compound  symmetry  case  functional  remark  result
Cl1 Co2 N1  P3m1  -  MACE-MPA-0 (machine-learned potential)  doubtful: it relaxed to a cell whose proportions differ from the given one's by over 8%  elastic constant C<sub>44</sub> 26.53 GPa; Hill-averaged Poisson ratio 0.298; polycrystalline longitudinal sound velocity 4.465 km/s; isotropic aggregate V<sub>S</sub> 2.394 km/s; θ<sub>D</sub> from elastic constants 328.4 K
Ge2SbGaTe5  P3m1  -2% biaxial strain in the (0001) plane  rev-vdW-DF2  -  calculated bandgap 0.00 eV